First-principles data

According to PBEsol+DMFT, Bi2Ti6Zn (P-62m) (with the lattice vectors of Zr6ZnBi2) has a theoretical band gap of 0.0 eV.